Formula	Symmetry	System	Functional	Lowest optical phonon at the zone centre (negative if imaginary) [cm⁻¹]
AuInPd2	P4/mmm	-	HSE06	104.7
Hf2ZrSSe5	Cm	(001) biaxial strain, ε = -1%	MACE-MPA-0+D3(BJ) (machine-learned potential)	53.61
V3GaO8	Cm	-3.6% uniaxial strain along [010]	r2SCAN	129.5
Hf2S2SeTe	P3m1	-	rVV10	21.25